Calculated properties

Q: What does MACE-MPA-0+D3(BJ) (machine-learned potential) give for SnPbTi<sub>2</sub>O<sub>6</sub> (space group #99)?
A: The elastic stiffness coefficient c<sub>44</sub> is 11.51 GPa, the Poisson's ratio (Voigt–Reuss–Hill average) is 0.306, the longitudinal wave velocity of the polycrystalline aggregate is 3.951 km s⁻¹, the v<sub>t</sub> (polycrystal) is 2.091 km s⁻¹ and the Debye temperature Θ<sub>D</sub> from the average sound velocity is 290.0 K.

Q: What does r2SCAN give for TiIrBi (space group #216)?
A: The elastic stiffness coefficient c<sub>44</sub> is 50.54 GPa, the Poisson's ratio (Voigt–Reuss–Hill average) is 0.346, the longitudinal wave velocity of the polycrystalline aggregate is 4.279 km s⁻¹, the v<sub>t</sub> (polycrystal) is 2.076 km s⁻¹ and the Debye temperature Θ<sub>D</sub> from the average sound velocity is 253.5 K.

Task: estimate the PBEsol result for PtPdTe<sub>4</sub> (space group #164).
Answer: elastic stiffness coefficient c<sub>44</sub> 32.23 GPa, ħω_p (directional average) 5.235 eV, unscreened plasma energy in the basal plane 5.404 eV, Drude plasma frequency for light polarized along c 4.880 eV, orientationally averaged ρλ figure of merit 13.82 10⁻¹⁶ Ω m² and ρλ perpendicular to the c-axis 13.41 10⁻¹⁶ Ω m²

Task: estimate the MACE-MPA-0 (machine-learned potential) result for YCuGa2Al4 (space group P4/mmm).
Answer: elastic stiffness coefficient c<sub>44</sub> 51.53 GPa, Poisson's ratio (Voigt–Reuss–Hill average) 0.279, longitudinal wave velocity of the polycrystalline aggregate 5.744 km s⁻¹, v<sub>t</sub> (polycrystal) 3.181 km s⁻¹ and Debye temperature Θ<sub>D</sub> from the average sound velocity 403.9 K

Task: estimate the PET-OMat-S (machine-learned potential) result for LuScN2 (space group P3m1).
Answer: elastic stiffness coefficient c<sub>44</sub> 140.3 GPa, Poisson's ratio (Voigt–Reuss–Hill average) 0.196, longitudinal wave velocity of the polycrystalline aggregate 6.716 km s⁻¹, v<sub>t</sub> (polycrystal) 4.131 km s⁻¹ and Debye temperature Θ<sub>D</sub> from the average sound velocity 585.0 K

Task: estimate the PET-MAD-S 1.6 (machine-learned potential) result for Zn<sub>8</sub>SeTe<sub>7</sub> (space group #111).
Answer: elastic stiffness coefficient c<sub>44</sub> 32.75 GPa, Poisson's ratio (Voigt–Reuss–Hill average) 0.285, longitudinal wave velocity of the polycrystalline aggregate 3.801 km s⁻¹, v<sub>t</sub> (polycrystal) 2.084 km s⁻¹ and Debye temperature Θ<sub>D</sub> from the average sound velocity 228.5 K

Task: estimate the SevenNet-l3i5 (machine-learned potential) result for Ba<sub>3</sub>TiSn<sub>2</sub>O<sub>9</sub> (space group #164).
Answer: elastic stiffness coefficient c<sub>44</sub> 89.36 GPa, Poisson's ratio (Voigt–Reuss–Hill average) 0.241, longitudinal wave velocity of the polycrystalline aggregate 6.409 km s⁻¹, v<sub>t</sub> (polycrystal) 3.746 km s⁻¹ and Debye temperature Θ<sub>D</sub> from the average sound velocity 511.5 K

Q: What does PET-OMat-S (machine-learned potential) give for Mg<sub>4</sub>STe<sub>3</sub> (space group #160)?
A: The elastic stiffness coefficient c<sub>44</sub> is 10.57 GPa, the Poisson's ratio (Voigt–Reuss–Hill average) is 0.347, the longitudinal wave velocity of the polycrystalline aggregate is 3.988 km s⁻¹, the v<sub>t</sub> (polycrystal) is 1.929 km s⁻¹ and the Debye temperature Θ<sub>D</sub> from the average sound velocity is 204.6 K.

Task: estimate the LDA result for AgIn3As2S2 (space group P-4m2).
Answer: elastic stiffness coefficient c<sub>44</sub> 25.55 GPa, Poisson's ratio (Voigt–Reuss–Hill average) 0.353, longitudinal wave velocity of the polycrystalline aggregate 4.089 km s⁻¹, v<sub>t</sub> (polycrystal) 1.951 km s⁻¹ and Debye temperature Θ<sub>D</sub> from the average sound velocity 222.1 K

Q: What does SevenNet-l3i5 (machine-learned potential) give for Rb<sub>6</sub>OTe<sub>2</sub> (space group #164)?
A: The elastic stiffness coefficient c<sub>44</sub> is 5.84 GPa, the maximum zone-centre phonon frequency ω<sub>max</sub> of the modelled cell is 228.3 cm-1, the Poisson's ratio (Voigt–Reuss–Hill average) is 0.311, the longitudinal wave velocity of the polycrystalline aggregate is 2.603 km s⁻¹, the v<sub>t</sub> (polycrystal) is 1.362 km s⁻¹ and the Debye temperature Θ<sub>D</sub> from the average sound velocity is 134.4 K.

Task: estimate the PET-OMAD-S (machine-learned potential) result for Co2HfSi2 (space group I4/mmm).
Answer: elastic stiffness coefficient c<sub>44</sub> 111.3 GPa, Poisson's ratio (Voigt–Reuss–Hill average) 0.268, longitudinal wave velocity of the polycrystalline aggregate 6.020 km s⁻¹, v<sub>t</sub> (polycrystal) 3.388 km s⁻¹ and Debye temperature Θ<sub>D</sub> from the average sound velocity 477.6 K

Task: estimate the PET-MAD-S 1.6 (machine-learned potential) result for Hf2ZrN2 (space group R3m).
Answer: elastic stiffness coefficient c<sub>44</sub> 47.76 GPa, Poisson's ratio (Voigt–Reuss–Hill average) 0.301, longitudinal wave velocity of the polycrystalline aggregate 5.043 km s⁻¹, v<sub>t</sub> (polycrystal) 2.691 km s⁻¹ and Debye temperature Θ<sub>D</sub> from the average sound velocity 370.5 K

Q: What does HSE06 give for SrCaSi (space group #216)?
A: The elastic stiffness coefficient c<sub>44</sub> is 16.51 GPa, the Poisson's ratio (Voigt–Reuss–Hill average) is 0.235, the longitudinal wave velocity of the polycrystalline aggregate is 5.017 km s⁻¹, the v<sub>t</sub> (polycrystal) is 2.951 km s⁻¹ and the Debye temperature Θ<sub>D</sub> from the average sound velocity is 300.9 K.

Q: What does PET-OMat-S+D3(BJ) (machine-learned potential) give for RbLi₅Bi₂ (space group No. 156)?
A: The elastic stiffness coefficient c<sub>44</sub> is 3.07 GPa and the Poisson's ratio (Voigt–Reuss–Hill average) is 0.283.

Q: What does PET-OMAD-S (machine-learned potential) give for ScZnPO (space group #129)?
A: The elastic stiffness coefficient c<sub>44</sub> is 6.23 GPa and the Poisson's ratio (Voigt–Reuss–Hill average) is 0.359.

Q: What does PET-OMat-S (machine-learned potential) give for CsNa<sub>2</sub>SbSe<sub>4</sub> (space group #121)?
A: The elastic stiffness coefficient c<sub>44</sub> is 4.89 GPa, the Poisson's ratio (Voigt–Reuss–Hill average) is 0.335, the longitudinal wave velocity of the polycrystalline aggregate is 2.551 km s⁻¹, the v<sub>t</sub> (polycrystal) is 1.271 km s⁻¹ and the Debye temperature Θ<sub>D</sub> from the average sound velocity is 129.4 K.